DFT results

Within r²SCAN, interstitial N at the metastable form of the coincidence interface of C54 TiSi2(001) with N-terminated wurtzite AlN(000-1) (interfacial area of 0.79 nm² per solute, 4:9 surface-cell matching, rotated 0.1°, strains of 2.5% and 1.9% applied to AlN, a the shortest and c the longest lattice axis) (remark: not checked against measurements; an idealized interface, with no sites tried inside the AlN; the clean interface may be only metastable; the fracture surfaces are metastable; the conductor would break within itself first) is found to have an E_seg^FS, interstitial solute from bulk TiSi2 to the TiSi2 fracture surface (negative = bound) of -2.59 eV.